Computed values

Calculations on a gallium substitutional on silicon paired with a magnesium substitutional on silicon (GaSi–MgSi) in low quartz (silicon dioxide) (charge -1, atom: O with 1 O at 1.52 Å, 1 Ga at 1.97 Å and 1 Mg at 1.98 Å, 2.0 Å from the defect) with r2SCAN ΔSCF (remark: such values missed their lab check) yield an O 1s BE shift due to initial-state effects, relative to the perfect lattice of 0.97 eV. Calculations on an O atom (bonded to Ru, and to Ga and In of the surface) of intact adsorbed RuO4 on bare In₀.₅Ga₀.₅As(110) surface (coverage 0.69 × 10¹⁴ cm⁻²) with r2SCAN ΔSCF on r2SCAN+rVV10 geometries (remark: not checked against measurements; the alloy is an ordered stand-in; a bond of the surface opens) yield a ΔBE_initial(O 1s) vs. O bonded to Ru in RuO₄(g) of -1.79 eV. Calculations on an O atom (in ClMoO2; bonded to Mo; one of 2 alike) of reacted MoO2Cl2 (split into ClHMoO3 (with OH from the slab, with no bond to the surface) and Cl (on Zn)) on hydroxylated wurtzite ZnO(10-10), with 3.0 terminal OH, 3.0 bridging OH and 3.0 H2O per nm² (coverage 0.75 per nm²) with r2SCAN ΔSCF on r2SCAN+rVV10 geometries (remark: not checked against measurements; other products may be lower) yield a ΔBE_initial(O 1s) vs. O bonded to Mo in MoO₂Cl₂(g) of -1.23 eV. With r2SCAN ΔSCF on r2SCAN+rVV10 geometries, we obtain for an O atom (in C10H9Co2O4; bonded to C; O-C 1.14 Å; one of 2 alike) of reacted dicobalt hexacarbonyl tert-butylacetylene (split into C10H9Co2O4 (on Ir), 2 × CO (on Ir) and H (on Ir)) on bare Ir(111) surface (coverage 0.63 × 10¹⁴ cm⁻²) (remark: not checked against measurements; other products may be lower) an initial-state part of the O 1s shift (relative to O bonded to C in gaseous CCTBA, after adding the adsorbate-free surface's work function) of 0.38 eV. With r2SCAN ΔSCF on r2SCAN+rVV10 geometries, we obtain for an O atom (bonded to Mo) of intact adsorbed MoOCl4 on bare (1̄11) surface of monoclinic HfO₂ (coverage 0.76 × 10¹⁴ cm⁻²) (remark: its lab check passed, but had no case like this) a ΔBE_initial(O 1s) vs. substrate peak of 1.83 eV. With PBEsol ΔSCF on HSE06 geometries, we obtain for an O atom (bonded to 2 Si at 1.63 to 1.64 Å with an angle of 150°; 0.0 Å from the defect's centre; 4.2 Å into the amorphous SiO2 from the interface) at an O dangling bond (backed by one Si) (charge 0; spin moment 1 μB; 4.2 Å into the amorphous SiO2 from the interface) in a stack of SiO₂-covered Si(111) (remark: atoms' shifts narrowly missed their lab check; one small model of the interface; atoms move off their sites; the defect has rebonded away from its first site) an O 1s core-level shift in the initial-state approximation, relative to the average for atoms inside the amorphous SiO₂ in the absence of the defect of 0.18 eV and a core-hole relaxation contribution to the O 1s chemical shift vs. the defect-free a-SiO₂ interior average of -0.32 eV. Calculations on an O atom (in Cl2OW; bonded to W) of reacted WOCl4 (split into Cl2OW (on Al and O) and 2 × Cl (on Al)) on bare α-Al2O3(0001) (coverage 0.73 per nm²) with r2SCAN ΔSCF on r2SCAN+rVV10 geometries (remark: not checked against measurements; other products may be lower) yield a ΔBE_initial(O 1s) vs. O bonded to W in WOCl₄(g) of -1.24 eV. With r2SCAN ΔSCF, we obtain for a strontium substitutional on hafnium paired with an yttrium substitutional on zirconium (SrHf–YZr) in HfZrO₄ (HZO) (Pc) (polar orthorhombic phase, Hf and Zr in alternate (001) planes, charge -1, atom: O with 1 O at 1.49 Å, 1 Hf at 2.08 Å, 1 Y at 2.24 Å and 1 Sr at 2.64 Å, 2.2 Å from the defect) (remark: such values missed their lab check) an initial-state O 1s binding-energy shift with respect to the corresponding site in the pristine crystal of 2.68 eV. Calculations on a surface O atom (bonded to 4 La; 0.7 Å below the adsorbate-free surface's top heavy atom) beside intact adsorbed hexafluoroacetylacetone (enol) on bare hexagonal La2O3(0001) (coverage 0.83 per nm²) with r2SCAN ΔSCF on r2SCAN+rVV10 geometries (remark: its lab check passed, but had no case like this; the substrate's O line converged slowly) yield a ΔBE_initial(O 1s) vs. substrate peak of -0.22 eV. Calculations on an O atom (bonded to C, and to Zr of the surface; O-C 1.29 Å, O-surface Zr 2.16 Å) of intact adsorbed CoCp(CO)2 on bare (1̄11) surface of monoclinic ZrO₂ (coverage 0.75 × 10¹⁴ cm⁻²) with r2SCAN ΔSCF on r2SCAN+rVV10 geometries (remark: its lab check passed, but had no case like this) yield a ΔBE_initial(O 1s) vs. substrate peak of 0.26 eV. Calculations on an O atom (bonded to 2 Si at 1.62 to 1.66 Å with an angle of 129°; 5.2 Å from the defect's centre; 0.8 Å into the amorphous SiO2 from the interface) at interstitial H (charge 0; spin moment 1 μB; 0.9 Å into the amorphous SiO2 from the interface) in a stack of SiO₂-capped Si₀.₇₅Ge₀.₂₅(001) pseudomorphically strained to silicon with PBEsol ΔSCF on HSE06 geometries (remark: atoms' shifts narrowly missed their lab check; one small model of the interface; the alloy is an ordered stand-in) yield an initial-state component of the O 1s CLS vs. the same atom in the defect-free cell of -0.04 eV and a final-state contribution to the O 1s core-level shift relative to the same atom without the defect of -0.06 eV.